Simulation summary

DFT-HSE06 run on GeTiO3 [No. 99], pressure: 8 GPa finished: calculated bandgap = 2.62 eV
DFT-HSE06 run on Ag4Ga4S6TeSe [No. 1] finished: calculated bandgap = 1.93 eV